{"formula": "Y4PSbBi2", "sg": "P2/m", "xc": "r2SCAN", "D_calc [g/cc]": 6.666, "average distance from each atom to its closest neighbor [Å]": 3.005, "unit-cell parameter a [Å]": 7.508, "unit-cell parameter b [Å]": 4.317, "lattice constant c [Å]": 7.540, "angle between the a and c axes of the conventional cell [°]": 109.2}
{"formula": "AuZrF6", "sg": "P-1", "xc": "HSE06+D3(BJ)", "electronic density of states near the Fermi level (within about 0.2 eV) [states/eV per atom]": 0.519}
{"formula": "Si5CGe4", "sg": "I-4m2", "xc": "PET-OMAD-S (machine-learned potential)", "C44 [GPa]": 64.16, "νH": 0.258, "empirically estimated Vickers hardness [GPa]": 8.007, "polycrystalline P-wave velocity [km/s]": 6.402, "transverse wave speed cT in a polycrystalline solid [km/s]": 3.657, "Debye temperature from elastic constants [K]": 457.0}
{"formula": "GaCs2AgF6", "sg": "P-3m1", "xc": "r2SCAN", "effective mass of electrons [m_0]": 0.59}
{"formula": "Al4GaP2As3", "sg": "I-4m2", "xc": "PET-OMat-S (machine-learned potential)", "heat of formation [eV/atom]": -0.49}
{"formula": "CdMn2ZrO6", "sg": "R3", "xc": "HSE06", "D_calc [g/cc]": 5.895, "average distance from each atom to its closest neighbor [Å]": 1.978, "unit-cell parameter a [Å]": 5.268, "lattice constant c [Å]": 14.40, "mean distance between the zirconium site and the 6 closest atoms [Å]": 2.100}
{"formula": "GaVO4 (gallium vanadate)", "sg": "C2/m", "xc": "HSE06", "heat of formation [eV/atom]": -2.17}
{"formula": "CdZn3SeS2Te", "sg": "Cm", "xc": "r²SCAN+D3(BJ)-ATM", "mixing energy relative to Zn4SeS2Te and Cd4SeS2Te in the Cm structure [meV/atom]": -15.97}
{"formula": "Ca2SeH2", "sg": "I4/mmm", "case": "using the Sr2SeH2 cell parameters", "xc": "PET-OMAD-S (machine-learned potential)", "lowest zone-center optical phonon frequency (negative if imaginary) [cm-1]": -68.08}
{"formula": "TiNb3C2P2", "sg": "P3m1", "xc": "MACE-MPA-0 (machine-learned potential)", "GH [GPa]": 129.9, "Young's modulus (Voigt–Reuss–Hill average) [GPa]": 328.1, "C11 [GPa]": 372.4, "C12 [GPa]": 128.1, "C13 [GPa]": 176.3, "C33 [GPa]": 377.4}
{"formula": "Al2Ga2N3As", "sg": "Cm", "xc": "PET-OMat-S (machine-learned potential)", "lowest zone-center optical phonon frequency (negative if imaginary) [cm-1]": 111.7}
{"formula": "BaPdZnGa", "sg": "R3m", "xc": "r2SCAN", "remark": "doubtful", "ωp ∥ c [eV]": 2.188, "c-axis resistivity–mean free path product [10⁻¹⁶ Ω m²]": 54.92}
{"formula": "Cd5SeTe4", "sg": "R3m", "case": "-1% biaxial strain in the (0001) plane", "xc": "r2SCAN", "lowest zone-center optical phonon frequency (negative if imaginary) [cm-1]": 20.87}
{"formula": "AgAl7", "sg": "P4/mmm", "xc": "PET-OMat-S (machine-learned potential)", "remark": "without LO-TO splitting", "ω_max(Γ) [cm-1]": 300}
{"formula": "Zn2CdMgSe4", "sg": "Amm2", "xc": "PBEsol", "remark": "doubtful", "static relative permittivity": 9.8}
{"formula": "CdCN2 (cadmium cyanamide)", "sg": "R-3m", "case": "under biaxial strain of +1% in the (0001) plane, other dimensions fixed", "xc": "PBEsol", "static relative permittivity": 12.9}